{"compound": "CoGaGe(012) surface", "space_group": "No. 11", "system": "no spin", "method": "DFT (r2SCAN)", "vacuum work function [eV]": 4.60}